[PBEsol on HSE06 geometries] 3C-SiC [F-43m], B on C's site next to B on C's site, 3C polytype, charge +1, spin 1/2, about Cs symmetry, nucleus: Si with 3 C at 1.88 to 1.89 Å and 1 B at 1.96 Å, 1.96 Å from the atom with the most spin, mean of 2 alike (remark: probably depends on the cell's size): Voronoi spin population of the atom = 0.015 electrons
[r²SCAN on HSE06 geometries] silicon-I, F–Te complex (F_i–Te_Si), charge 0, spin 1/2, about C3v symmetry, nucleus: Si with 4 Si at 2.35 to 2.36 Å, 3.68 Å from the atom with the most spin, mean of 6 alike (remark: the cell is far too small for this state; sensitive to the k-mesh): Voronoi spin population of the atom = 0.011 electrons
[r²SCAN on HSE06 geometries] ferroelectric orthorhombic hafnium dioxide, Ta–Al complex (Ta_Hf–Al_Hf), charge -1, spin 1/2, about C1 symmetry, nucleus: Hf with 7 O at 2.03 to 2.29 Å, 3.46 Å from the atom with the most spin (remark: the electron may be partly the host's own): Voronoi spin population of the atom = 0.003 electrons
[PBEsol on HSE06 geometries] monoclinic ZrO2 [P21/c], Nb on Zr's site next to a vacancy of O, charge 0, spin 1/2, on the O site with 4 Zr at a mean 2.21 Å, about C1 symmetry, nucleus: Nb with 6 O at 2.04 to 2.26 Å, part of the defect and with the most spin: Voronoi spin population of the atom = 0.630 electrons